Simulation summary

Crystal	Symmetry	Case	Functional	Result
NaMoGa$_{2}$F$_{6}$	Fm-3m	-	PBEsol+SOC	largest spin moment on one atom 2.478 μB; largest orbital moment on one atom, in size 0.075 μB
LaCu$_{5}$	F-43m	-	DFT-r2SCAN	density 8.327 g/cm³; mean distance to the nearest neighbour 2.637 Å; lattice constant a 7.142 Å; mean distance from the Cu site to its first shell of neighbours 2.711 Å
UFeGa	P-62m	+2.4% uniaxial strain along [0001], other dimensions held	DFT-PBEsol	density of states within about 0.2 eV of the Fermi level 1.732 states/eV per atom; spin polarisation near the Fermi level 35.30 %; largest spin moment on one atom 0.924 μB; energy relative to the unstrained cell 6.738 meV/atom; uniaxial stress, positive in tension 5.301 GPa
Sc6TeSe4	C2/m	-	DFT-r2SCAN	volume 22.1 Å³/atom